With GGA-PBEsol, we obtain for Ba2CdBi2 in Cmc21 (remark: doubtful: the gap is so narrow that the bands may be crossed or inverted) a theoretical electronic band gap of 0.06 eV.